Simulation summary

β-CsPbBr3 / HSE06 + spin-orbit coupling / σ/τ (undoped, 600 K): 3.9e-06 ×10¹⁸ per Ω m s
trigonal Mg2Ga2S5 (#164) / r2SCAN + spin-orbit coupling / σ/τ (undoped, 900 K): 9.9e-05 ×10¹⁸ per Ω m s
Pb2O3 (Cmcm) / r2SCAN + spin-orbit coupling (remark: The undoped crystal's own electrons and holes change the coefficient by 10 μV/K or more up to 10¹⁸ per cm³ at 900 K, and the second set's often at heavier doping and lower temperature too. Those values hang on the gap, and on giving electrons and holes the same relaxation time. r2SCAN usually makes a gap too narrow. HSE06 gives these bands a gap of 1.86 eV) / intrinsic σ/τ along the a axis at 600 K: 3.8e-05 ×10¹⁸ per Ω m s / intrinsic b-axis conductivity normalised by the relaxation time τ at 600 K: 4.3e-05 ×10¹⁸ per Ω m s
tetragonal ordered Ba0.2Sr0.8Te (#139) / HSE06 + spin-orbit coupling / intrinsic σ/τ along the a axis at 900 K: 2.3e-05 ×10¹⁸ per Ω m s / σ_cc/τ at zero doping and T = 900 K: 1.4e-05 ×10¹⁸ per Ω m s